Calculated properties

Crystal & Symmetry & Case & Functional & Distance from the K atom to its nearest neighbour, N (charge +2) [Å] & Displacement of the K atom from the lattice site (charge +2) [Å] & Distance from the K atom to its nearest neighbour, N (charge +1) [Å] & Displacement of the K atom from the lattice site (charge +1) [Å] & Distance from the K atom to its nearest neighbour, N (charge 0) [Å] & Displacement of the K atom from the lattice site (charge 0) [Å] \\
\hline
ordered Ga$_{0.125}$Al$_{0.875}$N & #8 & K substitutional on Ga (KGa), alloy with ordered site occupancies & DD-RSH-CAM & 2.32 & 0.02 & 2.31 & 0.10 & 2.29 & 0.17 \\